[binary-encounter-Bethe (BEB) theory on Hartree-Fock orbitals with an ωB97M-V threshold] gaseous RhCp(NMe3), name: (cyclopentadienyl)(trimethylamine)rhodium (remark: not checked against measurements; Hartree-Fock's electronic state may differ from DFT's): total electron-impact ionization cross section at 8 eV = 0.682 Å², total electron-impact ionization cross section at 10 eV = 1.88 Å², total electron-impact ionization cross section at 12 eV = 3.36 Å², total electron-impact ionization cross section at 15 eV = 5.95 Å², total electron-impact ionization cross section at 20 eV = 11.5 Å², total electron-impact ionization cross section at 30 eV = 19.8 Å²
[binary-encounter-Bethe (BEB) theory on Hartree-Fock orbitals with an ωB97M-V threshold] gaseous CuCp2, name: bis(cyclopentadienyl)copper (remark: not checked against measurements; its ionization threshold is unsure; Hartree-Fock's electronic state may differ from DFT's): total electron-impact ionization cross section at 8 eV = 0.114 Å², total electron-impact ionization cross section at 10 eV = 1.14 Å², total electron-impact ionization cross section at 12 eV = 2.61 Å², total electron-impact ionization cross section at 15 eV = 4.71 Å², total electron-impact ionization cross section at 20 eV = 9.36 Å², total electron-impact ionization cross section at 30 eV = 16.4 Å²
[binary-encounter-Bethe (BEB) theory on Hartree-Fock orbitals with an ωB97M-V threshold] gaseous Ta(NtBu)(OH)2, name: (tert-butylimido)dihydroxotantalum (remark: not checked against measurements; Hartree-Fock's electronic state may differ from DFT's): total electron-impact ionization cross section at 8 eV = 0.0794 Å², total electron-impact ionization cross section at 10 eV = 0.427 Å², total electron-impact ionization cross section at 12 eV = 1.15 Å², total electron-impact ionization cross section at 15 eV = 2.82 Å², total electron-impact ionization cross section at 20 eV = 7.16 Å², total electron-impact ionization cross section at 30 eV = 13.6 Å²
[binary-encounter-Bethe (BEB) theory on Hartree-Fock orbitals with an ωB97M-V threshold] gaseous AlMe(NHMe), name: methyl(methylamido)aluminium (remark: not checked against measurements): total electron-impact ionization cross section at 8 eV = 0.232 Å², total electron-impact ionization cross section at 10 eV = 0.717 Å², total electron-impact ionization cross section at 12 eV = 1.39 Å², total electron-impact ionization cross section at 15 eV = 2.58 Å², total electron-impact ionization cross section at 20 eV = 5.20 Å², total electron-impact ionization cross section at 30 eV = 8.68 Å²
[binary-encounter-Bethe (BEB) theory on Hartree-Fock orbitals with an ωB97M-V threshold] gaseous MoCpF, name: (cyclopentadienyl)fluoromolybdenum (remark: not checked against measurements; Hartree-Fock's electronic state may differ from DFT's): total electron-impact ionization cross section at 8 eV = 0.149 Å², total electron-impact ionization cross section at 10 eV = 0.586 Å², total electron-impact ionization cross section at 12 eV = 1.65 Å², total electron-impact ionization cross section at 15 eV = 3.16 Å², total electron-impact ionization cross section at 20 eV = 6.29 Å², total electron-impact ionization cross section at 30 eV = 11.1 Å²
[binary-encounter-Bethe (BEB) theory on Hartree-Fock orbitals with an ωB97M-V threshold] gaseous SiH2(NSi2H6), name: (disilylamido)dihydridosilicon (remark: not checked against measurements): total electron-impact ionization cross section at 8 eV = 0.0514 Å², total electron-impact ionization cross section at 10 eV = 0.389 Å², total electron-impact ionization cross section at 12 eV = 0.744 Å², total electron-impact ionization cross section at 15 eV = 2.14 Å², total electron-impact ionization cross section at 20 eV = 5.51 Å², total electron-impact ionization cross section at 30 eV = 10.2 Å²
[binary-encounter-Bethe (BEB) theory on Hartree-Fock orbitals with an ωB97M-V threshold] gaseous Co(CO)(NO)(SMe2), name: carbonyl(dimethyl sulfide)(nitrosyl)cobalt (remark: not checked against measurements; its ionization threshold is unsure; Hartree-Fock's electronic state may differ from DFT's; spin-contaminated): total electron-impact ionization cross section at 8 eV = 0.145 Å², total electron-impact ionization cross section at 10 eV = 0.386 Å², total electron-impact ionization cross section at 12 eV = 0.794 Å², total electron-impact ionization cross section at 15 eV = 1.74 Å², total electron-impact ionization cross section at 20 eV = 4.37 Å², total electron-impact ionization cross section at 30 eV = 9.33 Å²
[binary-encounter-Bethe (BEB) theory on Hartree-Fock orbitals with an ωB97M-V threshold] gaseous GeH3(NiPr2), name: (diisopropylamino)germane (remark: not checked against measurements): total electron-impact ionization cross section at 8 eV = 0.0426 Å², total electron-impact ionization cross section at 10 eV = 0.440 Å², total electron-impact ionization cross section at 12 eV = 0.832 Å², total electron-impact ionization cross section at 15 eV = 2.63 Å², total electron-impact ionization cross section at 20 eV = 7.57 Å², total electron-impact ionization cross section at 30 eV = 15.0 Å²
[binary-encounter-Bethe (BEB) theory on Hartree-Fock orbitals with an ωB97M-V threshold] gaseous TaMeCl2, name: dichloro(methyl)tantalum (remark: not checked against measurements; Hartree-Fock's electronic state may differ from DFT's; a ground state's spin is unsure): total electron-impact ionization cross section at 8 eV = 0.0536 Å², total electron-impact ionization cross section at 10 eV = 0.308 Å², total electron-impact ionization cross section at 12 eV = 0.703 Å², total electron-impact ionization cross section at 15 eV = 2.14 Å², total electron-impact ionization cross section at 20 eV = 5.66 Å², total electron-impact ionization cross section at 30 eV = 10.0 Å²
[binary-encounter-Bethe (BEB) theory on Hartree-Fock orbitals with an ωB97M-V threshold] gaseous Ru(acac)(CO), name: (acetylacetonato)(carbonyl)ruthenium (remark: not checked against measurements; Hartree-Fock's electronic state may differ from DFT's): total electron-impact ionization cross section at 8 eV = 0.0427 Å², total electron-impact ionization cross section at 10 eV = 0.373 Å², total electron-impact ionization cross section at 12 eV = 1.28 Å², total electron-impact ionization cross section at 15 eV = 2.92 Å², total electron-impact ionization cross section at 20 eV = 6.95 Å², total electron-impact ionization cross section at 30 eV = 13.7 Å²
[binary-encounter-Bethe (BEB) theory on Hartree-Fock orbitals with an ωB97M-V threshold] gaseous Se(NMe2), name: (dimethylamido)selenium (remark: not checked against measurements): total electron-impact ionization cross section at 8 eV = 0.0316 Å², total electron-impact ionization cross section at 10 eV = 0.595 Å², total electron-impact ionization cross section at 12 eV = 1.46 Å², total electron-impact ionization cross section at 15 eV = 2.73 Å², total electron-impact ionization cross section at 20 eV = 5.18 Å², total electron-impact ionization cross section at 30 eV = 8.72 Å²
[binary-encounter-Bethe (BEB) theory on Hartree-Fock orbitals with an ωB97M-V threshold] gaseous LaS, name: lanthanum monosulfide (remark: not checked against measurements; Hartree-Fock's electronic state may differ from DFT's): total electron-impact ionization cross section at 8 eV = 1.54 Å², total electron-impact ionization cross section at 10 eV = 3.37 Å², total electron-impact ionization cross section at 12 eV = 5.44 Å², total electron-impact ionization cross section at 15 eV = 7.75 Å², total electron-impact ionization cross section at 20 eV = 10.0 Å², total electron-impact ionization cross section at 30 eV = 12.0 Å²
[binary-encounter-Bethe (BEB) theory on Hartree-Fock orbitals with an ωB97M-V threshold] gaseous ZnCl(NEt2), name: chloro(diethylamido)zinc (remark: not checked against measurements): total electron-impact ionization cross section at 8 eV = 0.0192 Å², total electron-impact ionization cross section at 10 eV = 0.403 Å², total electron-impact ionization cross section at 12 eV = 0.766 Å², total electron-impact ionization cross section at 15 eV = 2.41 Å², total electron-impact ionization cross section at 20 eV = 6.27 Å², total electron-impact ionization cross section at 30 eV = 12.0 Å²
[binary-encounter-Bethe (BEB) theory on Hartree-Fock orbitals with an ωB97M-V threshold] gaseous Ru(allyl)2(CO), name: bis(allyl)(carbonyl)ruthenium (remark: not checked against measurements; Hartree-Fock's electronic state may differ from DFT's): total electron-impact ionization cross section at 8 eV = 0.0432 Å², total electron-impact ionization cross section at 10 eV = 0.539 Å², total electron-impact ionization cross section at 12 eV = 1.46 Å², total electron-impact ionization cross section at 15 eV = 3.46 Å², total electron-impact ionization cross section at 20 eV = 7.78 Å², total electron-impact ionization cross section at 30 eV = 14.6 Å²
[binary-encounter-Bethe (BEB) theory on Hartree-Fock orbitals with an ωB97M-V threshold] gaseous TaCl2(NMe2), name: dichloro(dimethylamido)tantalum (remark: not checked against measurements; Hartree-Fock's electronic state may differ from DFT's; a ground state's spin is unsure; spin-contaminated): total electron-impact ionization cross section at 8 eV = 0.461 Å², total electron-impact ionization cross section at 10 eV = 1.12 Å², total electron-impact ionization cross section at 12 eV = 1.80 Å², total electron-impact ionization cross section at 15 eV = 3.63 Å², total electron-impact ionization cross section at 20 eV = 7.78 Å², total electron-impact ionization cross section at 30 eV = 13.4 Å²
[binary-encounter-Bethe (BEB) theory on Hartree-Fock orbitals with an ωB97M-V threshold] gaseous GeH2(tBu), name: (tert-butyl)dihydridogermanium (remark: not checked against measurements): total electron-impact ionization cross section at 8 eV = 0.0433 Å², total electron-impact ionization cross section at 10 eV = 0.413 Å², total electron-impact ionization cross section at 12 eV = 0.921 Å², total electron-impact ionization cross section at 15 eV = 2.36 Å², total electron-impact ionization cross section at 20 eV = 5.74 Å², total electron-impact ionization cross section at 30 eV = 10.6 Å²
[binary-encounter-Bethe (BEB) theory on Hartree-Fock orbitals with an ωB97M-V threshold] gaseous ZrI3, name: zirconium triiodide (remark: not checked against measurements; Hartree-Fock's electronic state may differ from DFT's): total electron-impact ionization cross section at 8 eV = 0.0459 Å², total electron-impact ionization cross section at 10 eV = 0.305 Å², total electron-impact ionization cross section at 12 eV = 1.85 Å², total electron-impact ionization cross section at 15 eV = 6.02 Å², total electron-impact ionization cross section at 20 eV = 11.2 Å², total electron-impact ionization cross section at 30 eV = 16.7 Å²
[binary-encounter-Bethe (BEB) theory on Hartree-Fock orbitals with an ωB97M-V threshold] gaseous Fe(CO)4(NH3), name: amminetetracarbonyliron (remark: not checked against measurements; its ionization threshold is unsure; Hartree-Fock's electronic state may differ from DFT's): total electron-impact ionization cross section at 8 eV = 0.157 Å², total electron-impact ionization cross section at 10 eV = 0.627 Å², total electron-impact ionization cross section at 12 eV = 1.05 Å², total electron-impact ionization cross section at 15 eV = 1.71 Å², total electron-impact ionization cross section at 20 eV = 3.78 Å², total electron-impact ionization cross section at 30 eV = 8.82 Å²
[binary-encounter-Bethe (BEB) theory on Hartree-Fock orbitals with an ωB97M-V threshold] gaseous RhCp(N2), name: (cyclopentadienyl)(dinitrogen)rhodium (remark: not checked against measurements; Hartree-Fock's electronic state may differ from DFT's; a ground state's spin is unsure): total electron-impact ionization cross section at 8 eV = 0.290 Å², total electron-impact ionization cross section at 10 eV = 1.07 Å², total electron-impact ionization cross section at 12 eV = 2.13 Å², total electron-impact ionization cross section at 15 eV = 4.00 Å², total electron-impact ionization cross section at 20 eV = 7.61 Å², total electron-impact ionization cross section at 30 eV = 13.3 Å²
[binary-encounter-Bethe (BEB) theory on Hartree-Fock orbitals with an ωB97M-V threshold] gaseous ZnMe(NHtBu), name: (tert-butylamido)(methyl)zinc (remark: not checked against measurements): total electron-impact ionization cross section at 8 eV = 0.0238 Å², total electron-impact ionization cross section at 10 eV = 0.400 Å², total electron-impact ionization cross section at 12 eV = 0.910 Å², total electron-impact ionization cross section at 15 eV = 2.45 Å², total electron-impact ionization cross section at 20 eV = 6.45 Å², total electron-impact ionization cross section at 30 eV = 12.4 Å²
[binary-encounter-Bethe (BEB) theory on Hartree-Fock orbitals with an ωB97M-V threshold] gaseous Si(NMe2)3(NEtMe), name: tris(dimethylamino)(ethylmethylamino)silane (remark: not checked against measurements): total electron-impact ionization cross section at 8 eV = 0.0455 Å², total electron-impact ionization cross section at 10 eV = 0.619 Å², total electron-impact ionization cross section at 12 eV = 1.76 Å², total electron-impact ionization cross section at 15 eV = 4.30 Å², total electron-impact ionization cross section at 20 eV = 11.7 Å², total electron-impact ionization cross section at 30 eV = 23.4 Å²
[binary-encounter-Bethe (BEB) theory on Hartree-Fock orbitals with an ωB97M-V threshold] gaseous SiMe2(OEt), name: ethoxodimethylsilicon (remark: not checked against measurements): total electron-impact ionization cross section at 8 eV = 0.193 Å², total electron-impact ionization cross section at 10 eV = 0.570 Å², total electron-impact ionization cross section at 12 eV = 0.918 Å², total electron-impact ionization cross section at 15 eV = 2.00 Å², total electron-impact ionization cross section at 20 eV = 5.43 Å², total electron-impact ionization cross section at 30 eV = 10.6 Å²
[binary-encounter-Bethe (BEB) theory on Hartree-Fock orbitals with an ωB97M-V threshold] gaseous Ga(NH2)2, name: diamidogallium (remark: not checked against measurements): total electron-impact ionization cross section at 8 eV = 0.0120 Å², total electron-impact ionization cross section at 10 eV = 0.267 Å², total electron-impact ionization cross section at 12 eV = 0.751 Å², total electron-impact ionization cross section at 15 eV = 1.68 Å², total electron-impact ionization cross section at 20 eV = 3.33 Å², total electron-impact ionization cross section at 30 eV = 5.67 Å²
[binary-encounter-Bethe (BEB) theory on Hartree-Fock orbitals with an ωB97M-V threshold] gaseous RuI(CO)4, name: tetracarbonyliodoruthenium (remark: not checked against measurements; Hartree-Fock's electronic state may differ from DFT's): total electron-impact ionization cross section at 8 eV = 0.0349 Å², total electron-impact ionization cross section at 10 eV = 0.583 Å², total electron-impact ionization cross section at 12 eV = 1.82 Å², total electron-impact ionization cross section at 15 eV = 3.87 Å², total electron-impact ionization cross section at 20 eV = 6.94 Å², total electron-impact ionization cross section at 30 eV = 12.7 Å²
[binary-encounter-Bethe (BEB) theory on Hartree-Fock orbitals with an ωB97M-V threshold] gaseous MoCp(OH), name: (cyclopentadienyl)(hydroxo)molybdenum (remark: not checked against measurements; Hartree-Fock's electronic state may differ from DFT's): total electron-impact ionization cross section at 8 eV = 0.250 Å², total electron-impact ionization cross section at 10 eV = 0.933 Å², total electron-impact ionization cross section at 12 eV = 2.18 Å², total electron-impact ionization cross section at 15 eV = 4.06 Å², total electron-impact ionization cross section at 20 eV = 7.69 Å², total electron-impact ionization cross section at 30 eV = 12.9 Å²
[binary-encounter-Bethe (BEB) theory on Hartree-Fock orbitals with an ωB97M-V threshold] gaseous Ru(Me-amd)2(CO), name: carbonylbis(N,N'-dimethylacetamidinato)ruthenium (remark: not checked against measurements; Hartree-Fock's electronic state may differ from DFT's): total electron-impact ionization cross section at 8 eV = 0.305 Å², total electron-impact ionization cross section at 10 eV = 1.09 Å², total electron-impact ionization cross section at 12 eV = 2.40 Å², total electron-impact ionization cross section at 15 eV = 5.22 Å², total electron-impact ionization cross section at 20 eV = 12.3 Å², total electron-impact ionization cross section at 30 eV = 23.6 Å²
[binary-encounter-Bethe (BEB) theory on Hartree-Fock orbitals with an ωB97M-V threshold] gaseous GaMePh, name: methyl(phenyl)gallium (remark: not checked against measurements): total electron-impact ionization cross section at 8 eV = 0.195 Å², total electron-impact ionization cross section at 10 eV = 0.713 Å², total electron-impact ionization cross section at 12 eV = 1.83 Å², total electron-impact ionization cross section at 15 eV = 3.70 Å², total electron-impact ionization cross section at 20 eV = 7.63 Å², total electron-impact ionization cross section at 30 eV = 13.2 Å²
[binary-encounter-Bethe (BEB) theory on Hartree-Fock orbitals with an ωB97M-V threshold] gaseous Rh(C5Me5)(CO), name: carbonyl(pentamethylcyclopentadienyl)rhodium (remark: not checked against measurements; Hartree-Fock's electronic state may differ from DFT's; a ground state's spin is unsure): total electron-impact ionization cross section at 8 eV = 0.603 Å², total electron-impact ionization cross section at 10 eV = 1.43 Å², total electron-impact ionization cross section at 12 eV = 2.68 Å², total electron-impact ionization cross section at 15 eV = 5.11 Å², total electron-impact ionization cross section at 20 eV = 11.5 Å², total electron-impact ionization cross section at 30 eV = 21.3 Å²
[binary-encounter-Bethe (BEB) theory on Hartree-Fock orbitals with an ωB97M-V threshold] gaseous RhCp, name: (cyclopentadienyl)rhodium (remark: not checked against measurements; Hartree-Fock's electronic state may differ from DFT's): total electron-impact ionization cross section at 8 eV = 0.397 Å², total electron-impact ionization cross section at 10 eV = 1.23 Å², total electron-impact ionization cross section at 12 eV = 2.39 Å², total electron-impact ionization cross section at 15 eV = 4.33 Å², total electron-impact ionization cross section at 20 eV = 7.85 Å², total electron-impact ionization cross section at 30 eV = 12.8 Å²
[binary-encounter-Bethe (BEB) theory on Hartree-Fock orbitals with an ωB97M-V threshold] gaseous NbS2, name: niobium disulfide (remark: not checked against measurements; Hartree-Fock's electronic state may differ from DFT's): total electron-impact ionization cross section at 8 eV = 0.00616 Å², total electron-impact ionization cross section at 10 eV = 0.473 Å², total electron-impact ionization cross section at 12 eV = 1.78 Å², total electron-impact ionization cross section at 15 eV = 4.44 Å², total electron-impact ionization cross section at 20 eV = 7.68 Å², total electron-impact ionization cross section at 30 eV = 11.2 Å²
[binary-encounter-Bethe (BEB) theory on Hartree-Fock orbitals with an ωB97M-V threshold] gaseous Fe(allyl), name: (allyl)iron (remark: not checked against measurements; Hartree-Fock's electronic state may differ from DFT's; a ground state's spin is unsure): total electron-impact ionization cross section at 8 eV = 0.490 Å², total electron-impact ionization cross section at 10 eV = 1.43 Å², total electron-impact ionization cross section at 12 eV = 2.26 Å², total electron-impact ionization cross section at 15 eV = 3.42 Å², total electron-impact ionization cross section at 20 eV = 5.52 Å², total electron-impact ionization cross section at 30 eV = 8.48 Å²
[binary-encounter-Bethe (BEB) theory on Hartree-Fock orbitals with an ωB97M-V threshold] gaseous InMe(NiPr2), name: (diisopropylamido)(methyl)indium (remark: not checked against measurements): total electron-impact ionization cross section at 8 eV = 0.245 Å², total electron-impact ionization cross section at 10 eV = 0.836 Å², total electron-impact ionization cross section at 12 eV = 1.65 Å², total electron-impact ionization cross section at 15 eV = 3.68 Å², total electron-impact ionization cross section at 20 eV = 9.12 Å², total electron-impact ionization cross section at 30 eV = 17.0 Å²